DFT results

Calculations on RuPtNi2 (I-4m2) with MVS yield a density of states within about 0.2 eV of the Fermi level of 1.377 states/eV per atom and a mean Fermi velocity of 2.499 10⁵ m/s.
With DFT-PBEsol, we obtain for tetragonal Al2 As1 Cu1 Se2 (I4̄m2) an energy of formation of -0.5 eV per atom.
Calculations on trigonal C6 Hf3 Nb1 Ta2 (P3̄m1) with OFR2 yield a density of states within about 0.4 eV of the Fermi level of 0.281 states/eV per atom.
With HSE03, we obtain for the (11-20) surface of Co2PtTe6 (P-31m) (6.7 Å film) (remark: doubtful) a density of states within about 0.2 eV of the Fermi level of 0.383 states/eV per atom.
Calculations on InSiO3 (P-31m) with HSE06+BSE yield a reflectance at 589 nm of 11.16 % and a refractive index at 589 nm of 2.003.
With r2SCAN+D3(BJ), we obtain for the (010) surface plane of monoclinic Al4 As3 In1 P2 (Cm) (film 4.0 angstroms in thickness) (remark: doubtful: it includes the strain energy of another functional's geometry) a surface energy of 0.8 J/m².
With DFT-HSE06, we obtain for the point defect O_N in tetragonal N1 Zr2 (I4₁/amd) (sublattice concentration 1/10) (remark: doubtful: it includes the strain energy of another functional's geometry) a substitution energy of -1.4 eV.
With DFT-HSE06, we obtain for triclinic Ge2 S1 Se7 Si1 Sn1 (P1) an energy of formation of -0.4 eV per atom.
Calculations on tetragonal Ag3 Hf1 (P4/nmm) with SG4 (remark: doubtful: it includes the strain energy of another functional's geometry) yield an energy of formation of 0.0 eV per atom.
With DFT-HSE06, we obtain for the point defect Vac_Ga⁰ (site 1 of 2) in rhombohedral Al3 Ga2 P2 Sb3 (R3m) (40 atoms per supercell) (remark: doubtful) a net spin moment of the cell of 0.500 μB and a largest spin moment on one atom of 0.029 μB.
Calculations on trigonal C8 Si5 Ti3 (P3m1) with mBEEF (remark: doubtful: it includes the strain energy of another functional's geometry) yield an energy of formation of -0.2 eV per atom.
Calculations on the point defect Zr_Nb in tetragonal Ir2 Nb1 Rh1 (P4/mmm) (sublattice concentration 1/8) with DFT-HSE06 yield a substitution energy of -0.7 eV.
With r2SCAN+SOC, we obtain for the point defect Vac_Ti⁰ in orthorhombic Si1 Ti1 W1 (Pnma) (24 atoms per supercell) a density of states within about 0.4 eV of the Fermi level of 0.374 states/eV per atom.
Calculations on monoclinic As1 Ge2 Mg2 Sb3 (C2) with DFT-HSE06 yield an energy of mixing from MgGeAs2 and MgGeSb2 in the I-42d structure of 9.869 meV/atom.
With DFT-HSE06, we obtain for Hf2IrCo2 (P4/mbm) a theoretical band gap of 0.0 eV.
With DFT-r2SCAN, we obtain for the point defect Ge_Ga (next to 2 Ca, 8 Ga and 2 Ir) in orthorhombic Ca1 Ga4 Ir1 (Pmma) (sublattice concentration 1/16) a substitution energy of 0.3 eV.
With r2SCAN+rVV10, we obtain for Pd substituting for Sb (3-fold site) in stibnite Sb2S3 (Pnma) (1 in 16) a lattice constant a of 11.41 Å, a lattice constant b of 3.890 Å, a lattice constant c of 10.91 Å, a mean distance from the doped site to its 3 nearest neighbours of 2.318 Å and a change in volume per atom of -1.847 %.
Calculations on a thin film exposing the (110) face of In2 La1 Y3 (approximately 9 Å in thickness, {10-10}-oriented with respect to the parent hexagonal axes) with DFT-r2SCAN yield a density of states within about 0.2 eV of the Fermi level of 0.764 states/eV per atom.
Calculations on a neutral Rh-on-Zn antisite in ScRhZn4 (F-43m) (24-atom cell) with TM yield a theoretical widest gap near the Fermi level of 0.373 eV and a theoretical gap between filled and empty levels of 0.000 eV.
With r2SCAN+D3(BJ), we obtain for Au2AsPO8 (C2) an energy of mixing from AuPO4 and AuAsO4 in the C2/c structure of 4.071 meV/atom.
With DFT-PBEsol, we obtain for the point defect Vac_Mn⁰ in monoclinic F5 Mn1 Mo1 (C2/c) (28-atom supercell, referenced to the pure elements) (remark: doubtful) a defect formation energy of 0.4 eV.
Calculations on the point defect Oᵢ⁰ in trigonal Sn2 Sr1 Te3 (P3̄m1) (24-atom supercell, referenced to the pure elements) with MS1 (remark: doubtful: it includes the strain energy of another functional's geometry) yield a defect formation energy of -1.8 eV.
With DFT-HSE06, we obtain for a neutral Cu vacancy in Ti2Pt2Cu2InAl (P-4m2) (32-atom cell) a density of states within about 0.4 eV of the Fermi level of 0.330 states/eV per atom.
With rev-vdW-DF2, we obtain for the (101̄0) surface plane of trigonal Au1 Cu1 Pd6 Sn4 (P3̄m1) (film 7.8 angstroms in thickness) a work function of 4.6 eV.